First-principles data

* monoclinic InSe [C2/m], Se vacancy: DD-RSH-CAM (2+/0) thermodynamic transition level above the valence band edge 0.74 eV, (2+/0) thermodynamic transition level below the conduction band edge 0.94 eV
* BiSiTe3 [R-3], Si vacancy defect (Vac(Si)): r²SCAN+rVV10 with HSE06 band edges (remark: further charges may be stable) no. of unpaired electrons for defect charge +1 1, no. of unpaired electrons for defect charge 0 0.00, no. of unpaired electrons for defect charge -2 0.00, no. of unpaired electrons for defect charge -3 1, no. of unpaired electrons for defect charge -4 0.00
* Chevrel-phase Mo3Se4(01-12), Se termination above Se and Mo: r2SCAN Δz of surface Se (positive away from the slab center) 0.03 Å
* SrMg4Au(101) [Pmma], half a plane of Mg termination above Sr: r2SCAN Δz of surface Mg (positive away from the slab center) -0.12 Å
* TlCuThSe3 [Cmcm], Se vacancy defect (Vac(Se)), 8f (0, 0.37, 0.57), growth conditions giving the lowest defect formation energy: r²SCAN+rVV10 with HSE06 band edges (remark: further charges may be stable) formation energy in the +2 charge state with the Fermi level at the valence band maximum 0.84 eV, formation energy in the +1 charge state with the Fermi level at the valence band maximum 1.80 eV, formation energy in the 0 charge state with the Fermi level at the valence band maximum 2.98 eV, formation energy in the -1 charge state with the Fermi level at the valence band maximum 5.08 eV, formation energy in the -2 charge state with the Fermi level at the valence band maximum 7.06 eV, formation energy in the -3 charge state with the Fermi level at the valence band maximum 9.45 eV
* tetragonal Fe2B, dilute Ru dopant: r2SCAN (remark: it replaces Fe; with a chemical potential of -0.19 eV for the replaced atom) impurity solution energy relative to its pure element 0.12 eV
* CaAl1.5Ga2.5O7 [C2/c], random alloy: r2SCAN volume per atom 13.1 Å³/atom
* HfTiN [Cmmm]: r2SCAN volume per atom 13.8 Å³/atom